Task: estimate the DFT (r2SCAN) result for an extra Ti atom in amorphous HfO2 (charge 0, mean over cells' lowest sites) (remark: a learned potential made the glass; an electronic state is unsure).
Answer: Bader charge on the Ti atom 1.38 e and total magnetization 1 μB

Q: What does rev-vdW-DF2 give for the elementary step CHCHO* + O* → CHCO* + OH* on Ir(100) (remark: a much lower path may exist)?
A: The breaking C-H bond distance at the TS is 1.33 Å, the TS H···O distance (bond formation) is 1.22 Å, the magnitude of the imaginary vibrational wavenumber at the saddle point, slab kept rigid is 1111 cm⁻¹, the net Bader charge on the adsorbate in the activated complex is -0.78 e and the ZPE(TS) − ZPE(reactant state) is -0.19 eV.

Q: What does r2SCAN on HSE06 geometries give for the point defect Au<sub>Si</sub> in 3C-carborundum (3C polytype, charge 0, spin 3/2, about Td symmetry, nucleus: C with 3 Si at 1.85 Å and 1 Au at 2.12 Å, 2.12 Å from the atom with the most spin, mean of 4 alike) (remark: in a test radical the isotropic part was over 25% off the all-electron value)?
A: The ¹³C Fermi contact term a is 19.5 MHz and the dipolar part of the ¹³C hyperfine interaction, (A∥ − A<sub>iso</sub>)/2 is 10.7 MHz.

Q: What does PBEsol on HSE06 geometries give for Sc on Zr's site next to a vacancy of O in monoclinic ZrO2 in P21/c (charge 0, spin 1/2, on the O site with 3 Zr at a mean 2.09 Å, about C1 symmetry, nucleus: Zr with 6 O at 2.04 to 2.26 Å, 3.45 Å from the atom with the most spin) (remark: hardly checked against measurements for such a metal; much of the isotropic part may be the PAW potential's error; the isotropic part is numerically unsure by about 3 MHz; the orbital term is left out, and may be large; the isotropic part lacks core polarization)?
A: The isotropic component of the ⁹¹Zr hyperfine tensor is -42.6 MHz.

Q: What does ωB97M-V//ωB97X-D3(BJ) give for the protonolysis reaction SiCl<sub>2</sub>(CH<sub>3</sub>)<sub>2</sub>(g) + HCl(g) → SiCl<sub>3</sub>CH<sub>3</sub>(g) + CH<sub>4</sub>(g) (remark: this method missed its lab check on activation energies)?
A: The H(TS) − H(separated reactants) at 298 K on the singlet (S = 0) surface is 184.3 kJ mol⁻¹.

Q: What does HSE06 + transition-state theory with r2SCAN prefactors give for interstitial H in amorphous In-Sn oxide (In:Sn = 9:1) (153-atom sample no. 2) (remark: a learned potential made the glass; the activation energy is too high, to judge by measurements on In-Ga-Zn oxides)?
A: The log D (base 10, D in cm²/s) for the +1 charge state at 100 °C is -15.9, the log D (base 10, D in cm²/s) for the +1 charge state at 200 °C is -12.8, the log D (base 10, D in cm²/s) for the +1 charge state at 300 °C is -10.9 and the log D (base 10, D in cm²/s) for the +1 charge state at 400 °C is -9.5.

Task: estimate the DFT-LDA result for Li/Sc co-doped rocksalt ZnO with 4.17% Li and 4.17% Sc on the cation sites (zero stress, one Zn<sub>44</sub>Li<sub>2</sub>Sc<sub>2</sub>O<sub>48</sub> special quasirandom structure (SQS)) (remark: the same calculation in HSE06 missed its lab check).
Answer: calculated bandgap energy (counting any defect levels) 1.4 eV

Task: estimate the r2SCAN on r2SCAN+rVV10 geometries result for one H2O molecule in non-crystalline Y<sub>2</sub>Si<sub>2</sub>O<sub>7</sub> (min.-energy site, 1 cell, d(center–nearest atom) = 2.19 Å in pristine glass, min. contact d(H···O) = 1.23 Å) (remark: not checked against measurements; a learned potential made the glass; for the intact gas, which may also react with the glass).
Answer: solution energy (relative to the free gas, negative if bound) -1.19 eV